First-principles data

At the r2SCAN+rVV10 level, the (201) surface of orthorhombic Sb2Se3 in Pnma shows a surface energy γ of 0.3 J/m^2.
At the r²SCAN level, the (130) surface of Ni2PdP in Cmcm (no spin) shows a surface energy γ of 1.6 J/m^2.
At the r²SCAN level, a (110) slab of ordered ZnTe0.5Se0.5 in #115 shows a surface energy γ of 0.5 J/m^2.
According to r²SCAN, a (10-11) slab of Co4GaSn3 in #146 has a surface energy γ of 0.9 J/m^2.